Computed values

Task: estimate the r²SCAN+rVV10 result for the etch step (*Si)2(*SiBr)SiBr + H(g) → (*Si)(*SiBr)SiHBr + *Si• (H• breaking the Si-Si back bond) on Si(100)-(2×1):Br with one Br on each dimer atom (A = 1.18 nm² per surface cell) (remark: the saddle may be that of another motion).
Answer: Si-H separation at the saddle point (bond formed in the reaction) 3.58 Å, Si···Si separation in the transition state, a bond that is broken 2.35 Å and lower bound on the magnitude of the transition-state imaginary frequency 200 cm⁻¹